At the r2SCAN meta-GGA level, an O atom (bonded to 3 Ga; 2.85 Å from the defect) at interstitial H (charge -1; as H on metal; nearest metals Ga at 1.6 Å, Ga at 2.1 Å, In at 3.1 Å, Ga at 3.3 Å and Ga at 3.4 Å) in amorphous In-Ga-Zn-O (In:Ga:Zn = 1:4:1) (remark: not checked against measurements; a learned potential made the glass; usually not the lowest form at this charge; includes a lasting rearrangement of the glass; without the cell's charged background, about 0.2 eV higher per unit of positive charge; with the core hole its sign may differ) shows an initial-state O 1s binding-energy shift (relative to its element's mean in the defect-free film) of 0.00 eV and an initial-state O 1s binding-energy shift (relative to the same atom without the defect) of 0.01 eV.